Simulation summary

Formula & Theory & Valence band step from the substrate to the film [eV] & Conduction band step from the substrate to the film [eV] \\
\hline
Pbam Bi$_2$Al$_4$O$_9$(010)/I$\bar{4}$2d copper aluminum disulfide (101) interface & r2SCAN+rVV10 with HSE06 band edges & -1.55 & -0.828 \\
C2/m magnesium metavanadate (001)/P3$_2$21 silica(01$\bar{1}$1) interface & r2SCAN+rVV10 with HSE06 band edges & 0.431 & -3.45 \\